| compound | symmetry | system | theory | remark | result |
|---|---|---|---|---|---|
| carbon (C) | Fd-3m | B in an interstitial position (B_i), charge +1, Cs but nearly C2v symmetry, atom: the defect's B, with 3 C as neighbours | r2SCAN | the structure may be metastable in r2SCAN | on-site force constant (stiffest axis, with all other atoms held) 79.6 eV/Å²; on-site force constant (middle axis, with all other atoms held) 51.3 eV/Å²; on-site force constant (softest axis, with all other atoms held) 10.7 eV/Å² |
| beta-gallia | C2/m | pair made of a substitutional Sn impurity at the Ga site and H in an interstitial position (Sn_Ga–H_i), charge 0, at a 6-fold site of Ga, Cs symmetry, atom: the defect's H, with 2 Ga as neighbours | r2SCAN | - | on-site force constant (stiffest axis, with all other atoms held) 10.2 eV/Å²; on-site force constant (middle axis, with all other atoms held) 8.50 eV/Å²; on-site force constant (softest axis, with all other atoms held) 3.85 eV/Å²; harmonic zero-point energy with H less that with D 75 meV |
| alpha-aluminium oxide | R-3c | pair made of a substitutional C impurity at the Al site and a substitutional C impurity at the O site (CAl–CO), charge -1, C1 symmetry, atom: one of the defect's two C, with 1 C and 2 O as neighbours | r2SCAN | - | on-site force constant (stiffest axis, with all other atoms held) 65.8 eV/Å²; on-site force constant (middle axis, with all other atoms held) 25.7 eV/Å²; on-site force constant (softest axis, with all other atoms held) 19.9 eV/Å² |
| wurtzite gallium(III) nitride | - | pair made of a substitutional B impurity at the Ga site and a Ga monovacancy (BGa–VGa), charge -3, C1 symmetry, atom: the defect's B, with 4 N as neighbours | r2SCAN | the defect has a further local mode, which wasn't calculated; further local modes may be missing | on-site force constant (stiffest axis, with all other atoms held) 23.9 eV/Å²; on-site force constant (middle axis, with all other atoms held) 13.2 eV/Å²; on-site force constant (softest axis, with all other atoms held) 11.4 eV/Å² |
| diamond cubic elemental silicon | Fd-3m | substitutional Al dopant (AlSi), charge -1, Td symmetry, atom: the defect's Al, with 4 Si as neighbours | r2SCAN | - | on-site force constant (stiffest axis, with all other atoms held) 11.8 eV/Å²; on-site force constant (middle axis, with all other atoms held) 11.8 eV/Å²; on-site force constant (softest axis, with all other atoms held) 11.5 eV/Å² |
| m-hafnium dioxide | - | pair made of a substitutional C impurity at the O site and H in an interstitial position (C_O–H_i), charge -1, at a 4-fold site of O, C1 symmetry, atom: the defect's H, with 1 C and 3 Hf as neighbours | r2SCAN | - | on-site force constant (stiffest axis, with all other atoms held) 29.3 eV/Å²; on-site force constant (middle axis, with all other atoms held) 4.42 eV/Å²; on-site force constant (softest axis, with all other atoms held) 1.08 eV/Å²; harmonic zero-point energy with H less that with D 79 meV |
| 4H-SiC | P63mc | As on Si's site next to interstitial O, 4H polytype, charge +1, C1 symmetry, atom: the defect's O, with 1 C and 2 Si as neighbours | r2SCAN | - | on-site force constant (stiffest axis, with all other atoms held) 68.2 eV/Å²; on-site force constant (middle axis, with all other atoms held) 14.0 eV/Å²; on-site force constant (softest axis, with all other atoms held) 3.74 eV/Å² |
| low quartz (silicon dioxide) | - | pair made of a substitutional B impurity at the Si site and an O monovacancy (BSi–VO), charge +1, C1 symmetry, atom: the defect's B, with 3 O as neighbours | r2SCAN | - | on-site force constant (stiffest axis, with all other atoms held) 52.5 eV/Å²; on-site force constant (middle axis, with all other atoms held) 49.7 eV/Å²; on-site force constant (softest axis, with all other atoms held) 15.5 eV/Å² |
| wurtzite zinc(II) oxide | P63mc | pair made of a substitutional F impurity at the O site and a substitutional N impurity at the O site (FO–NO), charge 0, Cs symmetry, atom: the defect's F, with 4 Zn as neighbours | r2SCAN | - | on-site force constant (stiffest axis, with all other atoms held) 5.59 eV/Å²; on-site force constant (middle axis, with all other atoms held) 4.96 eV/Å²; on-site force constant (softest axis, with all other atoms held) 3.12 eV/Å² |
| zinc blende gallium(III) arsenide | - | pair made of a substitutional B impurity at the Ga site and a Ga monovacancy (BGa–VGa), charge -3, Cs symmetry, atom: the defect's B, with 4 As as neighbours | r2SCAN | - | on-site force constant (stiffest axis, with all other atoms held) 10.5 eV/Å²; on-site force constant (middle axis, with all other atoms held) 8.31 eV/Å²; on-site force constant (softest axis, with all other atoms held) 7.70 eV/Å² |
| β-trisilicon tetranitride | P63/m | pair made of a substitutional C impurity at the Si site and a substitutional Ti impurity at the Si site (CSi–TiSi), charge +1, C1 symmetry, atom: the defect's C, with 3 N as neighbours | r2SCAN | - | on-site force constant (stiffest axis, with all other atoms held) 54.8 eV/Å²; on-site force constant (middle axis, with all other atoms held) 51.5 eV/Å²; on-site force constant (softest axis, with all other atoms held) 17.1 eV/Å² |
| wurtzite aluminium nitride | P63mc | pair made of an Al monovacancy and H in an interstitial position (V_Al–H_i), charge -2, Cs symmetry, atom: the defect's H, with 1 N as neighbours | r2SCAN | - | on-site force constant (stiffest axis, with all other atoms held) 36.1 eV/Å²; on-site force constant (middle axis, with all other atoms held) 3.48 eV/Å²; on-site force constant (softest axis, with all other atoms held) 3.26 eV/Å²; harmonic zero-point energy with H less that with D 89 meV |